Relaxed structures from a DFT study of the reaction GeH4 → GeH3* + H* (dissociative adsorption) on bare Pt(111)

They can include metastable forms and reference structures, such as a clean host or a free molecule. Learned potentials proposed many of the starting structures, and made any amorphous part.

A slab (GeH4Pt64), relaxed in r2SCAN+rVV10 with the first 32 atoms held:
69
Lattice="11.1024 0 0 -5.5512 9.615 0 0 0 25" pbc="T T F"
Pt 0 1.602 6
Pt 2.776 1.602 6
Pt 5.551 1.602 6
Pt 8.327 1.602 6
Pt -1.388 4.006 6
Pt 1.388 4.006 6
Pt 4.163 4.006 6
Pt 6.939 4.006 6
Pt -2.776 6.41 6
Pt 0 6.41 6
Pt 2.776 6.41 6
Pt 5.551 6.41 6
Pt -4.163 8.814 6
Pt -1.388 8.814 6
Pt 1.388 8.814 6
Pt 4.163 8.814 6
Pt 1.388 0.801 8.266
Pt 4.163 0.801 8.266
Pt 6.939 0.801 8.266
Pt 9.715 0.801 8.266
Pt 0 3.205 8.266
Pt 2.776 3.205 8.266
Pt 5.551 3.205 8.266
Pt 8.327 3.205 8.266
Pt -1.388 5.609 8.266
Pt 1.388 5.609 8.266
Pt 4.163 5.609 8.266
Pt 6.939 5.609 8.266
Pt -2.776 8.012 8.266
Pt 0 8.012 8.266
Pt 2.776 8.012 8.266
Pt 5.551 8.012 8.266
Pt 5.551 0.013 10.512
Pt -1.389 2.405 10.504
Pt 1.389 2.405 10.504
Pt 4.169 2.411 10.523
Pt 6.933 2.41 10.523
Pt 0.001 4.809 10.503
Pt 2.788 4.802 10.516
Pt 5.551 4.82 10.548
Pt 8.316 4.802 10.515
Pt -1.391 7.211 10.504
Pt 1.392 7.211 10.504
Pt 4.174 7.203 10.527
Pt 6.93 7.203 10.526
Pt -5.55 9.613 10.509
Pt -2.777 9.61 10.504
Pt 2.777 9.611 10.503
Pt 0.001 1.605 12.789
Pt 2.753 1.591 12.784
Pt 5.552 1.556 12.835
Pt 8.351 1.591 12.783
Pt -1.38 4.008 12.787
Pt 1.382 4.008 12.787
Pt 4.125 4.023 12.836
Pt 6.979 4.024 12.832
Pt -2.763 6.417 12.791
Pt 0.001 6.41 12.787
Pt 2.766 6.417 12.789
Pt -4.154 8.819 12.792
Pt -1.385 8.809 12.79
Pt 1.387 8.81 12.789
Pt 4.154 8.819 12.791
Pt 5.552 6.441 12.909
H 5.542 3.182 13.678
Ge 5.581 6.619 15.309
H 6.309 7.901 15.721
H 4.139 6.654 15.821
H 6.312 5.402 15.877
